First-principles data

## orthorhombic barium indium oxide BaIn2O4 (space group No. 62)
r2SCAN results
clamped-ion permittivity ε∞ computed with the r2SCAN functional: 4.42

## tetragonal cesium palladium fluoride Cs2PdF4 (space group No. 139)
r2SCAN results
clamped-ion permittivity ε∞ computed with the r2SCAN functional: 2.27

## Tl2Sn3O7 (space group P-1)
r2SCAN results
clamped-ion permittivity ε∞ computed with the r2SCAN functional: 4.08

## SrSiN2 (space group P21/c)
r2SCAN results
clamped-ion permittivity ε∞ computed with the r2SCAN functional: 4.43